Calculated properties

[r²SCAN] Ca2AgAu4Al3 (space group P-4m2): CIELAB lightness = 90, CIELAB a* = -2, CIE 1976 b* coordinate = 5, CIELAB chroma = 5
[r²SCAN] Yb2O2(CO3) (space group Cmcm): m*_DOS (electrons) = 12 m_e, effective conduction band density of states (300 K) = 1e+21 cm⁻³, energy separation to the next conduction band of the same spin = 0.01 eV, hole effective mass = 8.8 m_e, m*_DOS,h = 5.2 m_e, effective density of states in the valence band at 300 K = 3e+20 cm⁻³
[r²SCAN] Li3BiO3 (space group P-1): minimum Li–O interatomic distance = 1.87 Å, minimum Bi–O interatomic distance = 2.04 Å
[r²SCAN] Ta4AuC2S (space group P-6m2): DOS at the Fermi level (SOC included) = 0.27 per eV per atom